DFT results

r²SCAN+D3(BJ) predicts that Cu₂NaPS₂Se₂ (Fmm2, No. 42) has an electron effective mass m* of 1.38 m_e.